Q: What does PBEsol ΔSCF on r2SCAN+rVV10 geometries give for a C atom (in CHO2; bonded to H and 2 O) of reacted HCOOH (split into CHO2 (on Sn) and H (on O)) on bare rutile SnO2(110) (coverage 0.78 per nm²) (remark: its lab check passed, but had no case like this; other products may be lower; less sure, as electrons probably drifted into a level that the hole pulls down)?
A: The C 1s core ionization energy (relative to the vacuum level of the surface with no adsorbate, calibrated using one experimental peak) is 294.92 eV.

Task: estimate the PBEsol on r2SCAN geometries result for Zn migration by the vacancy mechanism in V2AlC (space group P63/mmc) (on Al's site, paired with a vacancy of Al) (remark: the same calculation in r2SCAN missed its lab check; diffusion in real samples may be far faster).
Answer: Ea for diffusion, equilibrium cv, vs. bulk Al 3.79 eV

Q: What does r2SCAN-D4/SMD//B3LYP-D4 give for the aqueous cleavage of the Si-H bond of SiH(SiH3)(OH)-H (a cluster model of silicon) by OH⁻ (3 further explicit waters, etchant at 1 mol/L, associative path) (remark: this method missed its lab check; the change with temperature is unreliable)?
A: The log10 of the Eyring rate constant per bond (s⁻¹) at 80 °C and 1 M etchant is 4.7.

Q: What does LAK on r2SCAN geometries give for an In atom (bonded to 5 O and 1 H; to 7 O without the defect; 2.06 Å from the defect) at an O vacancy with one H 2.9 Å away (charge -1; as H on metal; the missing O was bonded to 2 In and 2 Ga; the metals nearest to the vacant site are Zn at 0.9 Å, In at 2.2 Å, In at 2.4 Å, Ga at 2.6 Å and Zn at 3.4 Å) in amorphous oxide with a metal composition of In:Ga:Zn = 2:3:1 (remark: such values missed their lab check, which had only other elements; a learned potential made the glass; metals trap two of the electrons, and in HSE06 such forms are almost never as stable as charge +1)?
A: The C_Q (e²qQ/h) of ¹¹⁵In is 145 MHz.

Q: What does HSE06 give for a pair made of Al replacing Mg and Ga replacing Mg (Al(Mg)–Ga(Mg)) in periclase (magnesium oxide) (in its lowest form at each charge) (remark: the pair may not be bound; not checked against measurements)?
A: The relaxation volume in charge state +2 with the Fermi level at the valence band maximum is -2.5 Å^3, the relaxation volume for q = +2, EF at the CBM is 18.2 Å^3, the biaxial strain coefficient of the defect formation energy ((001) plane, tensile positive), lowest value over all orientations, charge state +2, Fermi energy at the valence-band edge is 31 meV/%, the largest (most positive) strain derivative of the formation energy among defect orientations, (001) biaxial tension, charge state +2, Fermi level at the valence band maximum is 37 meV/%, the rate of change of the formation energy with uniaxial-stress tensile strain along [110], q = +2, Fermi energy at the valence band edge, lowest value over orientations is 8 meV/% and the maximum strain derivative of the defect formation energy over orientations, uniaxial tension along [110], charge state +2, Fermi level at the VBM is 21 meV/%.

Q: What does HISS give for a pair made of Cu replacing Ga and a H interstitial (Cu(Ga)–H(i)) in zinc-blende gallium arsenide (space group F-43m, No. 216) (net spin 1 μB at charge 0 and 0 μB at charge -1) (remark: such values missed their lab check)?
A: The photon energy of vertical emission on electron capture at charge 0, if radiative is 1.37 eV and the E_opt (vertical), hole photoionization to the valence band from charge 0 is 0.35 eV.

Task: estimate the harmonic transition-state theory on optB88-vdW//rev-vdW-DF2 result for the reaction Ir(Me-amd)(CO)2* → Ir(Me-amd)(CO)* + CO* on Ir(111) precovered with 15.5 Zn per nm² (1.61 nm² cell, Me-amd: N,N'-dimethylacetamidinate) (remark: the same calculation in rev-vdW-DF2 missed its lab check on clean surfaces' barriers; may be too fast, as any rise to the separated fragments isn't counted).
Answer: log10 of the rate constant of the forward reaction in s⁻¹ at 200 °C 1.7, log10 of the rate constant of the forward reaction in s⁻¹ at 300 °C 3.7, log10 of the rate constant of the forward reaction in s⁻¹ at 400 °C 5.2 and log10 of the reactive sticking coefficient at 300 °C -3.9

Q: What does DD-r2SCAN give for a pair made of N replacing C and a Si-site vacancy (N(C)–V(Si)) in 4H-silicon carbide (on the hexagonal site of C and the quasi-cubic site of Si, net spin 1 μB at charge 0 and 2 μB at charge -1) (remark: may be a broken-symmetry spin state)?
A: The configuration coordinate displacement ΔQ for the 0/-1 transition is 0.72 amu^½ Å and the largest single-atom relaxation between charge states 0 and -1 is 0.08 Å.

Q: What does ωB97M-V/SMD//B3LYP-D4 with no outer waters give for the aqueous conversion of [Y(C2HO4)(H2O)6]²⁺ (square antiprismatic, singlet, ligand bound by 2 carboxyl O, protonated at carboxyl O) to [Y(C2HO4)(H2O)8]²⁺ (capped square antiprismatic, singlet, ligand bound by 1 carboxyl O, protonated at carboxyl O) (balanced by liquid water; ligand, in any protonation state: oxalate) (remark: not checked against measurements)?
A: The ΔG°(25 °C) is 25.6 kJ mol⁻¹.

Q: What does LAK on r2SCAN geometries give for a Zn atom (bonded to 4 O; 3.60 Å from the defect) at interstitial H (charge +1; as a hydroxyl; nearest metals Zn at 2.4 Å, Zn at 2.6 Å, Ga at 2.6 Å, In at 2.8 Å and Ga at 2.8 Å) in amorphous oxide with a metal composition of In:Ga:Zn = 1:1:2 (remark: such values missed their lab check; a learned potential made the glass)?
A: The ⁶⁷Zn C_Q is 23.1 MHz.

Task: estimate the rev-vdW-DF2 result for SiH3Cl* dissociation into SiH3* and Cl* on Si-terminated NiSi2(111) with 15.6 preadsorbed Ni atoms per nm² (1.15 nm² cell) (remark: this method missed its lab check on clean surfaces' barriers).
Answer: energy barrier for the surface reaction from the adsorbed initial state 0.33 eV, reverse barrier height, Eb,rev, from products at infinite separation on the surface 0.50 eV and energy of the activated complex relative to the reactant in the gas phase -1.47 eV

Q: What does RPBE ΔSCF on r2SCAN+rVV10 geometries give for an F atom (bonded to Ti of the surface; accepting an H bond from N; one of 2 alike) of reacted SF6 (split into F4S (with no bond to the surface) and 2 × F (on Ti)) on TiN(111) with a complete NH monolayer at the would-be N positions (coverage 1.08 per nm²) (remark: its lab check passed, but had no case like this; an idealized termination; other products may be lower)?
A: The EB(F 1s) (EF = 0, calibrated to one experimental line) is 683.86 eV.

Task: estimate the G0W0@ωB97X-D3(BJ)//ωB97X-D3(BJ) result for gaseous HfO(OH)2 (name: dihydroxooxohafnium) (remark: not checked against measurements).
Answer: vertical ionization energy from occupied level 7 (counted from the HOMO, degenerate levels as one) 16.8 eV, vertical ionization energy from occupied level 8 (counted from the HOMO, degenerate levels as one) 25.9 eV and vertical ionization energy from occupied level 9 (counted from the HOMO, degenerate levels as one) 30.3 eV

Task: estimate the PBEsol result for wz-AlN with Hf and compensating vacancies on 6.25% and 2.08% of the cation lattice sites, respectively ((0001) film at -2% biaxial strain, one quasi-random Al44Hf3N48 cell, lowest unconstrained path found for polarization reversal in 48 formula units) (remark: not checked against measurements).
Answer: energy barrier to polarisation reversal, ΔEb 81.9 meV per formula unit

Task: estimate the DD-RSH-CAM + a hydrogenic model with r2SCAN's band mass result for a B interstitial (B(i)) in galena (lead(II) sulfide) (space group Fm-3m, No. 225) (remark: a lower state may be missing; spin-orbit coupling matters here, and is left out; this method missed its lab check).
Answer: (3+/2+) level relative to the valence band maximum 0.59 eV, (3+/2+) level's depth below the conduction band minimum 0.00 eV, (2+/+) level relative to the valence band maximum 0.59 eV, (2+/+) level's depth below the conduction band minimum 0.00 eV, (+/0) level relative to the valence band maximum 0.59 eV and (+/0) level's depth below the conduction band minimum 0.00 eV

Q: What does r2SCAN ΔSCF on r2SCAN+rVV10 geometries give for an O atom (bonded to C; accepting 3 H bonds from O) of intact adsorbed hexafluoroacetylacetone (enol) on hydroxyl-covered hexagonal La2O3(0001) bearing 10.0 OH groups per square nanometer (coverage 0.83 per nm²) (remark: its lab check passed, but had no case like this; one of several forms of this termination; the surface is metastable, as it has a lower form; the substrate's O line converged slowly; a bond of the surface opens)?
A: The initial-state contribution to the O 1s core-level shift relative to the substrate peak is 1.30 eV.

Task: estimate the PBEsol result for polar orthorhombic HfO2 (space group Pca2_1) with 6.25% of the cations replaced by Sc and 3.12% by W (stress-free, one quasi-random Hf29Sc2WO64 cell, uniform polarization reversal with the polar and spacer layers swapping roles) (remark: the same calculation in r2SCAN+rVV10 missed its lab check; another path to the same state is lower; real films switch at far lower fields).
Answer: Ec,int from the path's maximum slope, forward direction 15.4 MV/cm and Ec,int from the path's maximum slope, backward direction 14.5 MV/cm

Q: What does HSE06//r2SCAN+rVV10 give for the reaction HF(g) → HF(surface, split or whole) on GaN (10-10) slab, F-capped at every top Ga and H-capped at every top N, with 4.1 HF/nm² adsorbed (0.99 nm² cell) (remark: not checked against measurements; a rebuilt layer, which a real surface needn't reach)?
A: The average ΔE of reaction over the coverage range from zero to the present coverage is -0.52 eV and the average reaction energy from 2.0 per nm² to this coverage is -0.62 eV.

Q: What does harmonic transition-state theory on optB88-vdW//rev-vdW-DF2 give for the reaction Ru(dmpd)2* + H* → Ru(dmpd)* + Hdmpd* on Ru(0001) precovered with 5.0 H per nm² (1.59 nm² cell, Hdmpd: 2,4-dimethyl-1,3-pentadiene, dmpd: 2,4-dimethylpentadienyl) (remark: the same calculation in rev-vdW-DF2 missed its lab check on clean surfaces' barriers; the search may have missed a lower arrangement of the layer; only an estimate, as no saddle converged; may be too fast, as any rise to the separated fragments isn't counted)?
A: The log10 of the forward reaction rate per site in s⁻¹ at unit coverages and 200 °C is 5.3, the log10 of the forward reaction rate per site in s⁻¹ at unit coverages and 300 °C is 6.5 and the log10 of the forward reaction rate per site in s⁻¹ at unit coverages and 400 °C is 7.3.

Task: estimate the DD-r2SCAN result for a H interstitial (H(i)) in B3 aluminum arsenide (net spin 0 μB at charge +1 and 1 μB at charge 0) (remark: one charge is never the lowest (negative U); such values missed their lab check).
Answer: photon energy of vertical emission on electron capture at charge +1, if radiative 0.21 eV and E_opt (vertical), hole photoionization to the valence band from charge +1 2.14 eV

Q: What does r2SCAN+rVV10 give for the etch step *InF + F2(g) → *InF-F + F (on 1 P), where F is shared with In (F2 splitting its F-F bond; once the site has reacted with 1 F2) on bare InP(110) (1.47 nm² cell)?
A: The equilibrium length of the newly formed In-F bond in the optimized product structure is 2.28 Å.

Task: estimate the LC-ωPBE-D3(BJ)/SMD//B3LYP-D4 result for water attack on cluster-modeled GeO2 (Ge(OH)3-OGe(OH)3) with Ge-O bond rupture in aqueous solution (6 further explicit waters, in pure water, associative path) (remark: this method missed its lab check; in ωB97M-V/SMD it lies below a neighboring minimum, so is no barrier from that side).
Answer: relative free energy of the second transition structure (H transfer) at 25 °C, with the sum of the isolated reactants set to zero 27.4 kJ mol⁻¹ and ΔG(TS3, H transfer) vs. separated reactants at 25 °C 31.3 kJ mol⁻¹

Task: estimate the G0W0@r2SCAN + r2SCAN relaxation energies result for Sc replacing B (Sc(B)) in cubic boron arsenide (space group F-43m, No. 216) (remark: less sure for a partly filled d or f shell; a charge may not be stable; not converged with the cell's size; not checked against measurements).
Answer: (+/0) level relative to the valence band maximum 0.10 eV

Task: estimate the rev-vdW-DF2 result for the band of the antisymmetric deformation of CH3 bonded to C (4 modes per cell) at the reacting site before the step O-AlMe(OiPr)* + H2O → O-Al(OH)(OiPr)* + CH4 (earlier: AlMe2(OiPr) monomer binds at O-H and loses Me as CH4) on a-InGaZnO4 surface at a coverage of 6.9 OH/nm² (1.2 nm² cell) (remark: such values missed their lab check in r2SCAN+rVV10; one small patch, and a learned potential made the glass).
Answer: intensity-weighted band center in the harmonic approximation 1442 cm⁻¹

Q: What does DD-r2SCAN give for a pair made of Ca replacing Hf and an O-site vacancy (Ca(Hf)–V(O)) in monoclinic hafnia (on the O site with 3 Hf neighbours at a mean 2.08 Å, net spin 1 μB at charge +1 and 0 μB at charge 0) (remark: one charge is never the lowest (negative U); such values missed their lab check)?
A: The photon energy of vertical emission on electron capture at charge +1, if radiative is 4.06 eV.

Task: estimate the r2SCAN+rVV10 result for the band of the rock of CH2 bonded to C and N (mixed with the rock of CH3 bonded to C; 2 modes per cell) at the reacting site after the step O-H* + SiMe3(NEt2) → O-SiMe2(NEt2)* + CH4 on a-SiO2 surface at a coverage of 4.1 OH/nm² (1.5 nm² cell) (remark: such values missed their lab check in r2SCAN+rVV10; one small patch, and a learned potential made the glass; the product may have lower forms).
Answer: ω_harm (lowest mode of the band) 785 cm⁻¹ and maximum harmonic wavenumber among the band's modes 794 cm⁻¹

Task: estimate the RPBE//rev-vdW-DF2 result for SiH3SiH2SiH2 adsorbed on Si-terminated Mo3Si(110) precovered with 5.9 I per nm² (1.35 nm² cell) (remark: the same calculation in rev-vdW-DF2 missed its lab check on clean surfaces; an adsorbate has partly split).
Answer: ΔE_ads relative to the clean surface (positive = weaker adsorption) 2.42 eV

Q: What does ωB97X-D3(BJ) give for the gas-phase protolysis Pt(MeCp)(CH3)(OH)2 + H2O → Pt(MeCp)(OH)3 + CH4?
A: The change in entropy from reactants to products at 298 K and 1 bar is -19.7 J/(mol K) and the ΔZPE of reaction is 3.6 kJ mol⁻¹.

Q: What does r²SCAN give for He diffusing interstitially in cubic purple plague (AuAl2) (space group Fm-3m, No. 225) (on the way He takes a site of Al and pushes that atom out) (remark: not checked against measurements)?
A: The classical energy barrier to three-dimensional migration (no ZPE) is 2.32 eV and the activation barrier for 3D migration including zero-point vibrational energy is 2.30 eV.

Q: What does r²SCAN give for S diffusing interstitially in tetragonal tantalum (Ta) (space group P4_2/mnm, No. 136) (at the highest saddle for diffusion along [001], S next to 6 Ta, host Ta displaced off the lattice sites)?
A: The shortest sulfur-tantalum distance is 2.22 Å, the d(S–V_Ta) with the vacancy at the nearest ideal Ta site is 1.53 Å and the jump length of S is 1.67 Å.

Q: What does r2SCAN with HSE06 band edges give for Pb replacing Ta (Pb(Ta)) in anosovite-type tantalum(V) nitride (on the 8f site with 6 N neighbours at a mean 2.09 Å) (remark: spin-orbit coupling matters here, and is left out; a charge may not be stable; this method missed its lab check)?
A: The (−/3−) level relative to the valence band maximum is 2.13 eV and the (−/3−) level's depth below the conduction band minimum is 0.14 eV.

Q: What does HSE06 on r2SCAN geometries give for a Ga atom (bonded to 4 O; 3.33 Å from the defect) at an O vacancy holding two H (charge 0; as two H on metals; the missing O was bonded to 3 Ga; nearest metals Ga at 1.8 Å, Ga at 2.1 Å, Ga at 2.2 Å, Zn at 3.4 Å and Ga at 3.5 Å) in amorphous Ga-Zn oxide (Ga:Zn = 2:1) (remark: such values missed their lab check; a learned potential made the glass)?
A: The ⁷¹Ga quadrupolar coupling constant C_Q is 18.2 MHz.